Within r2SCAN meta-GGA, As replacing C (2-fold site) in rhombohedral C4 Cu1 K3 N4 (R3c) (1 of 8 replaced) is found to have a net spin moment of the cell of 1 μB and a largest spin moment on one atom of 0.347 μB. Within WC, the (0001) surface plane of rhombohedral Co3 Fe2 (R-3m) (t<sub>film</sub> = 8.1 Å) is found to have a density of states within about 0.2 eV of the Fermi level of 0.874 states/eV per atom, a spin polarisation near the Fermi level of -68.77 % and a largest spin moment on one atom of 2.639 μB. Within HSE06 hybrid DFT, the (100) surface plane of monoclinic Fe3 Mn2 Ni2 (C2/m) (t<sub>film</sub> = 9.9 Å) (remark: not the ground state; doubtful) is found to have a work function of 4.0 eV. Se replacing S in rhombohedral In2 Pd3 S2 (R-3m) (1 of 8 replaced) was studied in r2SCAN+rVV10, where its density of states within about 0.4 eV of the Fermi level equals 0.410 states/eV per atom.